tantalum (Ta) (Im-3m), vacancy-mediated Re diffusion on the Ta sublattice, path: the lowest for long-range travel by r2SCAN meta-GGA (remark: the same calculation in PBEsol missed its lab check) -> one third of the trace of the saddle's elastic dipole less the ground state's orientation average (positive if expansive) 1.3 eV